La2Os4Ga3CuC2 (space group I4mm, tetragonal) / PET-MAD-S 1.6 (machine-learned potential) / Hill-averaged shear modulus GH: 81.56 GPa / VRH-averaged elastic modulus E: 204.8 GPa / largest normal-mode wavenumber at the simulation cell's Brillouin-zone center: 647.6 cm-1 / polycrystalline Poisson's ratio ν (Hill average): 0.255 / longitudinal sound velocity vl (polycrystalline): 4.629 km/s / aggregate shear-wave velocity VS: 2.653 km/s
V2MoCr (space group Fm-3m) / MACE-MPA-0 (machine-learned potential) / Hill-averaged shear modulus GH: 67.72 GPa / VRH-averaged elastic modulus E: 186.1 GPa / C11: 420.8 GPa / C12: 159.2 GPa / C44: 42.15 GPa / polycrystalline Poisson's ratio ν (Hill average): 0.374